clean Mo(110) surface, surface Mo atom (bonded to H and 10 Mo, and to S of the adsorbate; 0.1 Å above the adsorbate-free surface's top heavy atom) beside reacted MeSH (split into CH3S (on Mo) and H (on Mo)), coverage 0.89 per nm² by r2SCAN ΔSCF on r2SCAN+rVV10 geometries (remark: its lab check passed, but had no case like this; other products may be lower) -> core-level Mo 3d5/2 binding energy (from the Fermi level, calibrated to one measured line) 227.82 eV, core-level Mo 3d5/2 binding-energy shift (relative to the substrate's own line) -0.07 eV, initial-state part of the Mo 3d5/2 shift (relative to the substrate's own line) 0.00 eV, final-state (screening) part of the Mo 3d5/2 shift (relative to the substrate's own line) -0.07 eV
clean Ir(111) surface, Mo atom (in ClMoO2; bonded to 2 O and Cl, and to Ir of the surface) of the adsorbed product of the step MoO2Cl2 → MoO2Cl* + Cl*, coverage 0.98 per nm² by PBEsol ΔSCF on r2SCAN+rVV10 geometries (remark: its lab check passed, but had no case like this; its calibration, in a metal, may not carry over; the product may have lower forms; less sure for a transition metal in a compound) -> core-level Mo 3d5/2 binding energy (from the Fermi level, calibrated to one measured line) 229.45 eV
monoclinic ZrO<sub>2</sub>(-111) hydroxylated to 4.5 bridged OH groups/nm², Mo atom (in ClMoO2; bonded to 2 O and Cl, and to 2 O of the surface) of the adsorbed product of the step O-H* + MoO2Cl2 → O-MoO2Cl* + HCl, coverage 0.75 per nm² by r2SCAN ΔSCF on r2SCAN+rVV10 geometries (remark: its lab check passed, but had no case like this; its calibration, in a metal, may not carry over; the product may have lower forms; less sure, as electrons probably drifted into a level that the hole pulls down; functionals disagree widely; less sure for a transition metal in a compound) -> core-level Mo 3d5/2 binding energy (from the vacuum level of the adsorbate-free surface, calibrated to one measured line) 237.30 eV
amorphous Al<sub>2</sub>O<sub>3</sub> capacitor with Mo(110) electrodes and 6.2 excess O atoms per nm², Mo atom (bonded to 1 H at 1.89 Å, 1 O at 2.14 Å and 6 Mo at 2.61 to 3.21 Å; bonded to the added H; in the electrode's outer plane) at interstitial H (1.1 Å outside the electrode's outer plane) in a stack by r2SCAN ΔSCF (remark: atoms' shifts narrowly missed their lab check; one small model of the interface; the stack has a lower, rebuilt form) -> core-level Mo 3d5/2 binding energy (from the Fermi level, calibrated to one measured line) 228.19 eV, core-level Mo 3d binding-energy shift (relative to the mean line inside the electrode without the defect) 0.12 eV